## TiNiSi₄ (R3̄m), (112̄0) surface, 5.5 Å thin film
MACE-MPA-0 (machine-learned potential) results
surface energy: 1.52 J/m2